Computed values

According to r2SCAN meta-GGA, cubic Al₆LiNbPd₁₆Zn₈ [#225] has a magnetic moment of 0.00 μB per atom. At the r2SCAN+rVV10 level, orthorhombic I₇Nb₃ [#64] shows a magnetic moment of 0.00 μB per atom. At the r2SCAN meta-GGA level, tetragonal Cr₇FeMn₄N₁₂ [#99] shows a magnetic moment of 0.00 μB per atom. According to r2SCAN meta-GGA, tetragonal ordered Mg₀.₅Zn₀.₅Te₀.₂₅S₀.₇₅ [#115] has a magnetic moment of 0.00 μB per atom. According to HSEsol, triclinic N₃₁Pm₃₁SYb [#2] (remark: 4f moments left out; the magnetic order is undecided) has a magnetic moment of 0.02 μB per atom. According to r2SCAN+rVV10, RbKSbOF5 [Cm] has a magnetic moment of 0.00 μB per atom. According to r2SCAN+rVV10, cinnabar-type mercury selenide has a magnetic moment of 0.00 μB per atom. According to r2SCAN meta-GGA, orthorhombic Ga₂P₂SZn [#31] has a magnetic moment of 0.00 μB per atom. According to r2SCAN+rVV10, triclinic BiK₂S₂ [#2] has a magnetic moment of 0.00 μB per atom. At the HSE06 hybrid DFT level, KBa5Po(BO3)3 [I4/mcm] shows a magnetic moment of 0.00 μB per atom. According to DFT (PBEsol), orthorhombic nickel bismuthide (NiBi) [#63] has a magnetic moment of 0.00 μB per atom. At the r2SCAN meta-GGA level, Zr8Ge8Sb2AsTe5 [Cmm2] shows a magnetic moment of 0.00 μB per atom. According to r2SCAN meta-GGA, monoclinic N₁₃Ta₈ [#6] has a magnetic moment of 0.00 μB per atom. At the HSE06 hybrid DFT level, cubic scandium pyrogermanate (Sc₂Ge₂O₇) [#227] shows a magnetic moment of 0.00 μB per atom. According to r2SCAN+rVV10, orthorhombic AsCa₃N has a magnetic moment of 0.00 μB per atom. According to r2SCAN meta-GGA, monoclinic BaBeGeO₄ [#14] has a magnetic moment of 0.00 μB per atom. At the r2SCAN meta-GGA level, tetragonal BaSiZn [#109] shows a magnetic moment of 0.00 μB per atom. At the r2SCAN meta-GGA level, trigonal Cu₃Li₅NaSn₃ [#156] shows a magnetic moment of 0.00 μB per atom. At the r2SCAN+rVV10 level, orthorhombic AuIn₂PdRh [#38] shows a magnetic moment of 0.00 μB per atom. At the HSE06 hybrid DFT level, monoclinic nickel orthovanadate (Ni₃V₂O₈) [#14] shows a magnetic moment of 0.00 μB per atom. At the r2SCAN meta-GGA level, monoclinic BiLiO₁₆Sn₃Zn₇ [#3] shows a magnetic moment of 0.00 μB per atom. According to r2SCAN+U, triclinic iron tungstate (FeWO₄) [#2] has a magnetic moment of 0.00 μB per atom. At the r2SCAN meta-GGA level, monoclinic As₂HfO₈Sr [#12] shows a magnetic moment of 0.00 μB per atom. At the r2SCAN+rVV10 level, rhombohedral BiCa₂I [#166] shows a magnetic moment of 0.00 μB per atom.